perovskite SrTiO3 with 1 Bi and 1 Li both substituting for Sr per 8 formula units, most stable of the configurations tested, unstressed P4mm structure; r2SCAN+rVV10 (remark: not checked against measurements); average length of the bonds to titanium 1.932 Å; shortest bond distance involving titanium 1.797 Å; effective coordination number of Ti 5.5; maximum displacement d_max of Ti from its ideal site 0.22 Å; maximum displacement d_max of O from its ideal site 0.19 Å
Sc-substituted polar orthorhombic ZrO2 with Sc on 6.25% of cation sites and 1.56% of the O sites vacant to compensate it, (111) layer strained biaxially by -1%, random alloy modelled by a single Zr30Sc2O63 SQS, no domain walls, long axis as 1 and polarization direction as 3, fluorite taken as the nonpolar reference; r2SCAN+rVV10 (remark: not checked against measurements); e33 piezoelectric coefficient -1.56 C/m2; e31 piezoelectric coefficient -1.08 C/m2; e32 piezoelectric coefficient -1.76 C/m2; e15 piezoelectric coefficient -0.15 C/m2; e24 piezoelectric coefficient 0.73 C/m2
porous carbon-doped oxide (SiCOH) with a methyl-to-silicon ratio of 2:3 (Si27C18O45H54 supercell), one Cl2 molecule, at the bottleneck in one periodic cell, closest contact 2.62 Å between Cl of the gas and H of the glass, opening centred 2.77 Å from the nearest atom of the undisturbed structure; r2SCAN+rVV10 (remark: not checked against measurements; the glass is a bond-switching model; for the intact gas, which may also react with the glass; a lower path may be missing; the top is approximate, as no saddle converged); permeation activation energy EP (maximum along the most favorable pathway through the glass, measured from the free gas) -0.24 eV; percolation barrier for diffusion through the glass, measured from the deepest site 0.21 eV; ZPE correction to the activation energy of permeation 0.01 eV
indium gallium zinc oxide in R3m, No. 160, W at the In position, ordered cell, q = +3, no phonon-electron scattering, n_def = 1e20 cm⁻³, isotropic average; PBEsol (partly with r2SCAN force constants) + T-matrix and Boltzmann transport (remark: the same calculation in r2SCAN missed its lab check on dopants that give free carriers; the defect's scattering is probably a little low; the change in the bonds probably reaches beyond the atoms calculated; the real, disordered material conducts heat much less well; probably a little high, from the phonon mesh); relative decrease in lattice thermal conductivity κL at room temperature 36 %; increase in thermal resistivity at room temperature 24 m K/kW
a-InGaZnO (In:Ga:Zn = 5:1:3), O atom (bonded to 3 In and 1 Zn; 2.83 Å from the defect) at an O vacancy holding one H (charge +1; as H on metal; the missing O was bonded to 2 In, 1 Ga and 1 Zn; nearest metals In at 2.0 Å, In at 2.2 Å, Zn at 2.5 Å, Ga at 2.8 Å and Zn at 3.6 Å); HSE06 on r2SCAN geometries (remark: such values missed their lab check; a learned potential made the glass; the structure isn't a minimum in HSE06); nuclear quadrupole coupling constant C_Q of ¹⁷O 1.91 MHz
a-InGaZnO (In:Ga:Zn = 4:2:3), In atom (neighbours O at 2.09, 2.12, 2.12, 2.17, 2.18 and 2.29 Å; nearest metal In at 2.92 Å), melt-quench model no. 5, without defects; r2SCAN ΔSCF (remark: not checked against measurements; a learned potential made the glass); core-electron binding energy shift ΔCEBE of In 3d from the In mean in the defect-free film -0.09 eV
Y-substituted polar orthorhombic HfO2 with Y on 12.5% of cation sites and 3.12% of the O sites vacant to compensate it, zero stress, one Hf28Y4O62 special quasirandom structure (SQS); r2SCAN+rVV10; effective coordination number of Y 6.8; average bond distance of Y to its bonded neighbors 2.285 Å; effective coordination number of Hf 6.5; average bond distance of Hf to its bonded neighbors 2.124 Å; effective coordination number of O 3.4; average bond distance of O to its bonded neighbors 2.137 Å
organosilicate glass (SiCOH) with CH3/Si = 1/3 (Si30C10O55H30 model), reaction Si-CH3 + H2 → Si-H + CH4 of one molecule with one Si-CH3 bond, post-reaction structure, single representative site, starting from Si-C length 1.83 Å, attacked Si coordination 3 O + 1 C, leaving C coordination 3 H + 1 Si, angles at C of 109, 111 and 113 deg to the bond; r2SCAN+rVV10 (remark: the glass is a bond-switching model); Si···H separation of the attacked centre and the guest molecule's attacking atom 1.47 Å
reactant complex of the gas-phase reaction Al(CH3CH(CH3)O)(CH3)2 + B(OH)(OSiH3)2 → Al(OB(OSiH3)2)(CH3)2 + CH3CH(CH3)OH, singlet; second reactant: a molecular model of boron's hydroxyl; surface modeled: silica; ωB97X-D3(BJ); entropy change from the isolated reactants at 298 K and 1 bar -219.4 J/(mol K); O–B bond length (additional bond between the reactants) 1.53 Å; O-B Mayer bond order (extra bond between the reactants) 0.72; Hirshfeld group charge Q of the atoms originating from the first reactant 0.16 e
gaseous NbO(OH), name: hydroxooxoniobium; PBE0-D3(BJ)//ωB97X-D3(BJ) (remark: the singlet is spin-contaminated, so the true gap is probably about twice this); singlet–triplet electronic energy gap (ES − ET) 0.24 eV
amorphous In-Ga-Zn oxide (In:Ga:Zn = 10:1:1), In atom (bonded to 6 O at 2.10 to 2.26 Å) (the lower in coupling of 2 such), defect-free, quenched sample 1; LAK on r2SCAN geometries (remark: such values missed their lab check, which had only other elements; a learned potential made the glass; the sign means little, as η is near 1); C_Q (e²qQ/h) of ¹¹⁵In 175 MHz
TiAl3 in I4/mmm, W on Al's site, the lowest of the inequivalent sites; PBEsol on r2SCAN geometries (remark: not checked against measurements); dissolution energy of W with elemental bulk W and Al as reference states 1.27 eV
gaseous TiF3(NH3)⁻, singlet, in loosely held pieces, anion of: amminetrifluorotitanium; ωB97X-D3(BJ) (remark: a ground state's spin is unsure); Hirshfeld charge on Ti 0.13 e; lowest F Hirshfeld atomic charge -0.36 e; most positive stockholder (Hirshfeld) charge of any F atom -0.35 e
ZrCl4 adsorbed on bare Cu(111), coverage 1.14 per nm², intact; rev-vdW-DF2; minimum Zr-Cu distance between adsorbate Zr and surface Cu 2.46 Å
beta-silicon nitride in P63/m, No. 176, B–O defect pair (B(Si)–O(N)), charge -1, spin 1/2, on the N site with 3 Si at a mean 1.74 Å, about C1 symmetry, nucleus: Si with 4 N at 1.70 to 1.76 Å, 3.1 Å from the atom with the most spin; PBEsol on HSE06 geometries (remark: this charge is never the stable one); spin-up minus spin-down electron count in the atom's Voronoi cell 0.031 electrons
gas-phase reaction GaH3(SMe2) → GaH3 + Me2S; a collision-limit estimate on PBE0-D3(BJ) (remark: not checked against measurements); log10 of an upper bound on the high-pressure rate constant in s⁻¹ at 200 °C 8.1; log10 of an upper bound on the high-pressure rate constant in s⁻¹ at 300 °C 9.5; log10 of an upper bound on the high-pressure rate constant in s⁻¹ at 400 °C 10.6
ligand-exchange reaction Si(CH3)3(N(CH3)2) + BH3 → SiH(CH3)2(N(CH3)2) + BH2CH3 in the gas phase; transition-state theory with Eckart tunneling on ωB97M-V//ωB97X-D3(BJ) (remark: not checked against measurements); log10 of the high-pressure-limit rate constant (cm³ molecule⁻¹ s⁻¹) at 100 °C -20.1; log10 of the high-pressure-limit rate constant (cm³ molecule⁻¹ s⁻¹) at 200 °C -19.0; log10 of the high-pressure-limit rate constant (cm³ molecule⁻¹ s⁻¹) at 300 °C -18.2; log10 of the high-pressure-limit rate constant (cm³ molecule⁻¹ s⁻¹) at 400 °C -17.6
HfZrO4 in Cmmm, La on Hf's site; r2SCAN; dNN(La–O) at q = 0 2.27 Å; off-center displacement of La (charge state 0) 0.34 Å; dNN(La–O) at q = -1 2.29 Å; off-center displacement of La (charge state -1) 0.13 Å
F/TiN(100) with 16.8 F atoms nm⁻² adsorbed on the originally clean surface, removal of one surface atom as NF3(g), 0.71 nm^2 surface supercell; rev-vdW-DF2//r2SCAN+rVV10 (remark: not checked against measurements; a rebuilt layer, which a real surface needn't reach; an upper bound; the slab may be too thin); removal energy at the easiest site found, with any ligands taken from the surface 14.55 eV
amorphous In-Ga-Zn oxide (In:Ga:Zn = 5:1:6), O atom (bonded to 1 Ga and 3 Zn at 1.87 to 2.14 Å), defect-free, quenched sample 3; HSE06 on r2SCAN geometries (remark: such values missed their lab check; a learned potential made the glass; the sign means little, as η is near 1); nuclear quadrupole coupling constant C_Q of ¹⁷O 4.71 MHz
rutile SnO2 in P42/mnm, N on O's site, charge +3, spin 1, about C1 symmetry; DD-PBE0 on HSE06 geometries (remark: such values missed their lab check; this charge is never the stable one; not corrected for spin contamination); spin-spin contribution to the zero-field splitting D 33215 MHz; magnitude of the spin-spin contribution to the fine-structure parameter E 449 MHz
aluminum nitride, C at the Al position, +1 charge state, C_3v configuration; HSE06 at r2SCAN's lattice; average distance between the defect C atom and 4 neighboring N atoms 1.567 Å
capture of a free electron by vapor-phase W(C2H4)(CO)5 with dissociation to W(C2H4)(CO)4⁻ + CO; ωB97M-V//ωB97X-D3(BJ) (remark: not checked against measurements); thermochemical onset at 0 K -0.07 eV
ZrN(100)-supported Ir_2 cluster (bare support), lowest-energy structure found, unreacted with the surface; PBEsol (remark: the same calculation in r2SCAN+rVV10 missed its lab check); energy released per atom when isolated adatoms aggregate into the cluster (positive if exothermic) 0.47 eV; single-atom removal energy, referenced to an isolated adatom on the surface 0.95 eV; E_form per atom (vs. bulk metal) 1.72 eV; Eb/n relative to isolated gas-phase atoms (positive = bound) 6.66 eV